Calculated properties

Zn3Si2GeCl18, ultrathin sheet by MACE-MPA-0 (machine-learned potential) (remark: doubtful: the cell and its end members may not have kept one structure) → E_mix (reference: ZnGeCl6 and ZnSiCl6 sheets of the same type) -0.965 meV/atom